{"formula": "YMn2Si2C", "sg": "P4/mmm", "xc": "r2SCAN", "volume scaling exponent of the magnetic moment": 1.87, "bulk modulus [GPa]": 124}